DFT results

Calculations on CuZnGe2O6 (R3) with DFT (PBE) yield a formation energy per atom of -1.25 eV/atom.
With PBEsol+SOC, we obtain for t-zirconium(IV) oxide a calculated direct band gap of 4.118 eV. Experimentally, ZrO2 (tetragonal, P42/nmc) has a smallest direct gap of 5.87 eV (film, nanostructure, 5 nm layers in Al2O3 nanolaminate, Al2O3 absorption subtracted, optical transmission and reflection).
With HSE06@PBE, we obtain for Zn3SSe2 (Cmc21) (-4.5% biaxial strain in the (100) plane) a calculated direct band gap of 2.796 eV.
With DFT (PBE), we obtain for Rb2SnClI5 (I4mm) (at 2 GPa) a unit-cell parameter a of 8.016 angstrom, a c lattice constant of 10.76 angstrom, a mass density of 4.610 g/cm^3 and a mean nearest-neighbour (NN) spacing of 3.010 angstrom.